1. TiCs2O2Te in Cmc2_1, orthorhombic, temperature: 300: Boltzmann equation in PET-MAD, on a structure that the potential relaxed and DFT didn't relative coherence contribution to the lattice thermal conductivity at 300 K (BTE, machine-learned potential) 29 %, fractional four-phonon scattering rate Γ_4/Γ_tot of heat-carrying phonons at 300 K from the Boltzmann transport equation (BTE) using an ML interatomic potential 29 %, thermal-conductivity-weighted median phonon mean free path at 300 K from the BTE with a machine-learning interatomic potential 2.5 nm
2. HfPt2Se4S2 in P-3m1, trigonal, temperature: 300: Boltzmann equation in PET-MAD, on a structure that the potential relaxed and DFT didn't relative coherence contribution to the lattice thermal conductivity at 300 K (BTE, machine-learned potential) 0.0 %, fractional four-phonon scattering rate Γ_4/Γ_tot of heat-carrying phonons at 300 K from the Boltzmann transport equation (BTE) using an ML interatomic potential 5 %, thermal-conductivity-weighted median phonon mean free path at 300 K from the BTE with a machine-learning interatomic potential 92.2 nm
3. lead lanthanum oxide (PbLa2O5) in Imm2, orthorhombic, temperature: 300: Boltzmann equation in PET-MAD, on a structure that the potential relaxed and DFT didn't relative coherence contribution to the lattice thermal conductivity at 300 K (BTE, machine-learned potential) 9 %, fractional four-phonon scattering rate Γ_4/Γ_tot of heat-carrying phonons at 300 K from the Boltzmann transport equation (BTE) using an ML interatomic potential 5 %, thermal-conductivity-weighted median phonon mean free path at 300 K from the BTE with a machine-learning interatomic potential 22.1 nm
4. LiGe2As3 in Imm2, orthorhombic, temperature: 300, grain: 50: Boltzmann equation in PET-MAD, on a structure that the potential relaxed and DFT didn't relative coherence contribution to the lattice thermal conductivity at 300 K (BTE, machine-learned potential) 0.0 %, fractional four-phonon scattering rate Γ_4/Γ_tot of heat-carrying phonons at 300 K from the Boltzmann transport equation (BTE) using an ML interatomic potential 12 %, thermal-conductivity-weighted median phonon mean free path at 300 K from the BTE with a machine-learning interatomic potential 113.4 nm, average lattice thermal conductivity at 300 K for a grain size of 50 nm (BTE, machine-learning potential) 5.22 W/mK
5. Li2GeS3 in C2/m, monoclinic, temperature: 300: Boltzmann equation in PET-MAD, on a structure that the potential relaxed and DFT didn't relative coherence contribution to the lattice thermal conductivity at 300 K (BTE, machine-learned potential) 8 %, fractional four-phonon scattering rate Γ_4/Γ_tot of heat-carrying phonons at 300 K from the Boltzmann transport equation (BTE) using an ML interatomic potential 18 %, thermal-conductivity-weighted median phonon mean free path at 300 K from the BTE with a machine-learning interatomic potential 26.1 nm
6. Li2Se2O5 in C2, monoclinic, temperature: 300: Boltzmann equation in PET-MAD, on a structure that the potential relaxed and DFT didn't relative coherence contribution to the lattice thermal conductivity at 300 K (BTE, machine-learned potential) 11 %, fractional four-phonon scattering rate Γ_4/Γ_tot of heat-carrying phonons at 300 K from the Boltzmann transport equation (BTE) using an ML interatomic potential 18 %, thermal-conductivity-weighted median phonon mean free path at 300 K from the BTE with a machine-learning interatomic potential 15.3 nm
7. SrWO4 in I41/amd, temperature: 300: Boltzmann equation in PET-MAD, on a structure that the potential relaxed and DFT didn't relative coherence contribution to the lattice thermal conductivity at 300 K (BTE, machine-learned potential) 10 %, fractional four-phonon scattering rate Γ_4/Γ_tot of heat-carrying phonons at 300 K from the Boltzmann transport equation (BTE) using an ML interatomic potential 19 %, thermal-conductivity-weighted median phonon mean free path at 300 K from the BTE with a machine-learning interatomic potential 13.7 nm
8. rubidium silver titanium selenide (Rb2Ag2TiSe4) in P4_2/mcm, tetragonal, temperature: 300: Boltzmann equation in PET-MAD, on a structure that the potential relaxed and DFT didn't relative coherence contribution to the lattice thermal conductivity at 300 K (BTE, machine-learned potential) 13 %, fractional four-phonon scattering rate Γ_4/Γ_tot of heat-carrying phonons at 300 K from the Boltzmann transport equation (BTE) using an ML interatomic potential 16 %, thermal-conductivity-weighted median phonon mean free path at 300 K from the BTE with a machine-learning interatomic potential 12.4 nm
9. RbCaBi in P4/nmm, temperature: 300: Boltzmann equation in PET-MAD, on a structure that the potential relaxed and DFT didn't relative coherence contribution to the lattice thermal conductivity at 300 K (BTE, machine-learned potential) 2 %, fractional four-phonon scattering rate Γ_4/Γ_tot of heat-carrying phonons at 300 K from the Boltzmann transport equation (BTE) using an ML interatomic potential 18 %, thermal-conductivity-weighted median phonon mean free path at 300 K from the BTE with a machine-learning interatomic potential 22.5 nm
10. zirconium iridium arsenide (ZrIrAs) in F-43m, cubic, temperature: 300: Boltzmann equation in PET-MAD, on a structure that the potential relaxed and DFT didn't relative coherence contribution to the lattice thermal conductivity at 300 K (BTE, machine-learned potential) 1 %, fractional four-phonon scattering rate Γ_4/Γ_tot of heat-carrying phonons at 300 K from the Boltzmann transport equation (BTE) using an ML interatomic potential 2 %, thermal-conductivity-weighted median phonon mean free path at 300 K from the BTE with a machine-learning interatomic potential 50.9 nm
11. Sm2VPO8 in P-1, temperature: 300: Boltzmann equation in PET-OMat, on a structure that the potential relaxed and DFT didn't relative coherence contribution to the lattice thermal conductivity at 300 K (BTE, machine-learned potential) 23 %, fractional four-phonon scattering rate Γ_4/Γ_tot of heat-carrying phonons at 300 K from the Boltzmann transport equation (BTE) using an ML interatomic potential 7 %, thermal-conductivity-weighted median phonon mean free path at 300 K from the BTE with a machine-learning interatomic potential 8.3 nm, κ_L along a at 300 K (MLIP, BTE) 1.70 W/mK, MLIP-BTE κ_l ∥ b at 300 K 1.64 W/mK, κ_L along c at 300 K (MLIP-BTE) 1.86 W/mK
12. Li3AsSe4 in Pmn21, temperature: 300: Boltzmann equation in PET-MAD, on a structure that the potential relaxed and DFT didn't relative coherence contribution to the lattice thermal conductivity at 300 K (BTE, machine-learned potential) 8 %, fractional four-phonon scattering rate Γ_4/Γ_tot of heat-carrying phonons at 300 K from the Boltzmann transport equation (BTE) using an ML interatomic potential 13 %, thermal-conductivity-weighted median phonon mean free path at 300 K from the BTE with a machine-learning interatomic potential 26.2 nm
13. marcasite-type RuTe2 in Pnnm, orthorhombic, temperature: 300, grain: 50: Boltzmann equation in PET-MAD, on a structure that the potential relaxed and DFT didn't relative coherence contribution to the lattice thermal conductivity at 300 K (BTE, machine-learned potential) 0.0 %, fractional four-phonon scattering rate Γ_4/Γ_tot of heat-carrying phonons at 300 K from the Boltzmann transport equation (BTE) using an ML interatomic potential 6 %, thermal-conductivity-weighted median phonon mean free path at 300 K from the BTE with a machine-learning interatomic potential 54.3 nm, average lattice thermal conductivity at 300 K for a grain size of 50 nm (BTE, machine-learning potential) 8.65 W/mK
14. lithium thallium selenide (LiTlSe2) in I-42d, tetragonal, temperature: 300: Boltzmann equation in PET-MAD, on a structure that the potential relaxed and DFT didn't relative coherence contribution to the lattice thermal conductivity at 300 K (BTE, machine-learned potential) 3 %, fractional four-phonon scattering rate Γ_4/Γ_tot of heat-carrying phonons at 300 K from the Boltzmann transport equation (BTE) using an ML interatomic potential 23 %, thermal-conductivity-weighted median phonon mean free path at 300 K from the BTE with a machine-learning interatomic potential 63.0 nm
15. potassium zinc gallium phosphide (KZnGaP2) in P3m1, trigonal, temperature: 300: Boltzmann equation in PET-MAD, on a structure that the potential relaxed and DFT didn't relative coherence contribution to the lattice thermal conductivity at 300 K (BTE, machine-learned potential) 1 %, fractional four-phonon scattering rate Γ_4/Γ_tot of heat-carrying phonons at 300 K from the Boltzmann transport equation (BTE) using an ML interatomic potential 17 %, thermal-conductivity-weighted median phonon mean free path at 300 K from the BTE with a machine-learning interatomic potential 23.1 nm
16. CdSb2S4 in Pnma, orthorhombic, temperature: 300: Boltzmann equation in PET-OMAD, on a structure that the potential relaxed and DFT didn't relative coherence contribution to the lattice thermal conductivity at 300 K (BTE, machine-learned potential) 27 %, fractional four-phonon scattering rate Γ_4/Γ_tot of heat-carrying phonons at 300 K from the Boltzmann transport equation (BTE) using an ML interatomic potential 11 %, thermal-conductivity-weighted median phonon mean free path at 300 K from the BTE with a machine-learning interatomic potential 10.1 nm